First-principles data

r2SCAN gives the (10-10) surface of LuF3 in P-3m1 (16.5 Å film) (remark: doubtful: it includes the strain energy of another functional's geometry) a surface energy γ of 0.44 J/m^2.